Computed values

[r2SCAN] AlPO4 (space group No. 4): lowest optical phonon at the zone centre (negative if imaginary) = 45.58 cm⁻¹
[GFN1-xTB (tight binding)] GaAlP2 (space group No. 160): lowest optical phonon at the zone centre (negative if imaginary) = 82.43 cm⁻¹